First-principles data

compound & space group & system & theory & DOS within ~0.2 eV of EF [states/eV per atom] & ⟨vF⟩ [10⁵ m/s] & largest atomic spin magnetic moment [μB] & direction-averaged Drude plasma frequency [eV] & ⟨ρλ⟩ (orientational average) [10⁻¹⁶ Ω m²] \\
\hline
cubic YScCuNi & F-43m & fixed YScIrNi cell & PBEsol & 0.722 & 4.590 & 0.000 & 5.281 & 8.748 \\